SiC in P6₃mc, #186, N_Si at the Si core of the basal-plane 30° Shockley partial dislocation, 4H polytype, Burgers vector 1/3⟨1-100⟩, line along ⟨11-20⟩, glide plane (0001), core structure: glide set, with its core atoms paired along the line, one defect per 12.3 Å of line by r²SCAN (remark: not checked against measurements) => (+1/0) transition level above the bulk valence band maximum for the defect at the dislocation core 0.95 eV, (0/-1) transition level above the bulk valence band maximum for the defect at the dislocation core 1.67 eV, ε(+1/0) − E_VBM in the bulk 1.33 eV, ε(0/-1) − E_VBM in the bulk 1.83 eV
amorphous In-Ga-O with In:Ga = 1:5, Ga atom (bonded to 4 O at 1.78 to 1.86 Å), defect-free, quenched sample 3 by r2SCAN with semicore states (remark: such values missed their lab check; a learned potential made the glass) => ⁷¹Ga quadrupole coupling C_Q (eQV_zz/h) -17.7 MHz
RhSi in Pnma, #62, Ir(Rh), rich limits set by the pure elements or spontaneous vacancies, ignoring other compounds by RPBE on r2SCAN geometries (remark: not checked against measurements) => heat of solution of bulk iridium at the Rh-rich limit 0.20 eV, heat of solution of bulk iridium at the Si-rich limit -1.38 eV
reaction Ni(dmap)2* → Ni(CH3N(CH3)CHCH(CH3)O)(dmap)* + H* on Ni/Si-terminated NiSi(111) precovered with 3.9 CH3 per nm², 1.54 nm² cell, dmap: 1-dimethylamino-2-propoxide by rev-vdW-DF2 (remark: this method missed its lab check on clean surfaces' barriers; a bond is so stretched that an adsorbate may be little more than its pieces; the layer rearranges into a higher form than its reference, and a lower one may exist) => E_a from the adsorbed reactant 2.12 eV
Cd-doped Si₃Ge (P-4m2, 2.08% of Si sites substituted, 7.5×10²⁰ cm⁻³), ordered alloy, periodic array of neutral dopants, site beside 2 Si and 2 Ge, at the undoped r2SCAN lattice, site symmetry mm2, no spin-orbit coupling by r²SCAN (remark: not checked against measurements; another form is close in energy, and other methods may prefer it; its carriers are neither clearly free nor bound) => energy of the electron valley a fraction 0.33 from Γ toward Z, referenced to the CBM, undoped host 0.189 eV, variation with doping of E_c − E_CBM for the valley at 0.33 of the way from Γ to Z 0.013 eV
interstitial O in amorphous In-Zn oxide (In:Zn = 1:2) by HSE06 (relaxed in HSE06) (remark: a learned potential made the glass; not checked against measurements; it may sooner change its charge at most sites; a lower hop is often missed) => standard deviation over sites of the lowest single-hop barrier (charge 0, the O-O bond passes to another pair of O) 0.22 eV
pristine (111) facet of Rh, ordered monolayer of the phosphonic acid C11H26NO3P (R-PO(OH)2 → RPO3H* + ½ H2, R = 11-aminoundecyl), 4.02 molecules per nm², 1 per cell by BEEF-vdW on rev-vdW-DF2 geometries (remark: this kind of calculation missed its lab check; such changes were mostly too negative) => work-function modification Δϕ due to the coating -1.86 eV
clean AlN(101̄0) surface, reaction AsH3(g) → AsH2* + H* (dissociative adsorption; AsH2 goes to the Al atom and H to the N atom) at two top atoms that face each other across a trough (bare Al and bare N), 1.23 nm² cell by rev-vdW-DF2//r2SCAN+rVV10 (remark: r2SCAN+rVV10 missed its lab check on barriers) => activation energy E_a measured from the adsorbed state 0.28 eV, relative energy of the TS (separated reactants = 0) -0.59 eV, reverse activation barrier E_a,r 1.23 eV
MoSi₂ in P6₂22, #180, C40 structure, in tension along [0001], other stresses relaxed by PBEsol (remark: treated as a metal, though r2SCAN gives it a small gap; past the first instability in r2SCAN) => σ_true at 15% tensile strain 31.5 GPa, σ_true at 17.5% tensile strain 33.9 GPa, σ_true at 20% tensile strain 35.7 GPa, σ_true at 22.5% tensile strain 37.0 GPa, σ_true at 25% tensile strain 37.7 GPa, σ_true at 27.5% tensile strain 37.9 GPa
a shorted capacitor of wurtzite Al0.67Sc0.33N (0001) between Pt(111) electrodes, 8 cation planes thick, ordered alloy with zigzag chains of the rarer cation, fcc Pt strained to fit the film, abrupt single-domain model, with Ta in place of the metal of the electrode's first plane at its top interface, polarized away from the top interface, at the interface that the polarization points away from by r2SCAN+rVV10 (remark: not checked against measurements; an electrode reconstructed) => interplanar distance from the film's interfacial cation layer to the nearest electrode plane 2.54 Å, buckling of the interfacial electrode plane 0.10 Å, net Bader charge on the half of the electrode adjacent to the interface 5.37 e/nm², ⟨q_Bader⟩ of the film's outermost N atoms -2.10 e, maximum height of the film's N atoms above its outermost cation plane 0.85 Å
Ga₂O₃ with an amorphous structure, O atom (neighbours Ga at 1.84 Å (which has 4 O), Ga at 1.91 Å (4 O), Ga at 2.01 Å (3 O); 2.95 Å from the defect) at an O vacancy (charge 0; the missing O was bonded to 3 Ga; nearest metals Ga at 1.4 Å, Ga at 1.5 Å, Ga at 2.3 Å, Ga at 3.3 Å and Ga at 3.3 Å), 1 eV broadening, energy scale calibrated to ZnO's measured peak by r2SCAN with a full core hole (remark: such values missed their lab check; a learned potential made the glass) => O K-edge onset energy (σ = 0.25 Mb) 532.48 eV, centre of gravity of the oxygen K-edge X-ray absorption spectrum over 528–548 eV 538.40 eV, 1st peak energy in O K-XANES (of 3 peaks) 535.6 eV, O K-edge absorption peak energy (2nd of 3 peaks) 538.4 eV, O K-edge XANES peak position (peak 3 of 3) 540.4 eV
As-substituted zinc blende GaN (4.17% of anion sites), stress-free, Ga48N46As2 cell by r²SCAN (remark: not checked against measurements) => cell parameter a 4.546 Å
argutite (GeO₂), Si(Ge)–Ga(Ge), charge +1, spin 1, about Cs symmetry, nucleus: Si with 6 O at 1.73 to 1.85 Å, part of the defect, 4.62 Å from the atom with the most spin by HSE06 => net spin within the atom's Voronoi cell -0.011 electrons, l = 0 projected spin population in the atom's PAW sphere -0.002 electrons, site-projected net spin of p character (PAW sphere) -0.006 electrons, d-orbital spin population in the atom's PAW sphere -0.003 electrons
Cu₆Sn₅ in C2/c, #15, η′-phase structure, axes b < c < a, β = 98°, in shear on (100) along [010], other stresses relaxed by PBEsol (remark: not checked against measurements; earlier instabilities weren't tested) => engineering shear strain γ at the ideal shear strength 19.7 %
cubic CdTe, P(Te)–P(Te), charge +2, C1 symmetry, local vibrational mode: the 4th highest of 7 found about its light atoms, shared by the defect's P and P by r²SCAN => KE(P)/KE(mode) for one of the defect's two P atoms 0.67, mode kinetic energy fraction on the second of the defect's two P atoms 0.19, greater of the fractional contributions to the mode kinetic energy from the 2 Cd neighbours 2.60 Å away from the P of the defect 0.05, kinetic energy fraction of the mode localized on the smaller contributor of the 2 Cd neighbors at 2.60 Å from the defect P 0.04, fraction of the mode's kinetic energy on a Cd atom 2.55 Å from the defect's P atom 0.03, angular deviation from ⟨110⟩ of the motion of one atom of the defect's phosphorus pair 8 °
B-Nb2O5 in C2/c, Be on Nb's site by r²SCAN (remark: this charge state isn't settled) => QTAIM charge of the Be atom with the defect in the +3 charge state 1.77 e, QTAIM charge of the Be atom with the defect in the +2 charge state 1.76 e, QTAIM charge of the Be atom with the defect in the +1 charge state 1.77 e, QTAIM charge of the Be atom with the defect in the 0 charge state 1.76 e, QTAIM charge of the Be atom with the defect in the -3 charge state 1.77 e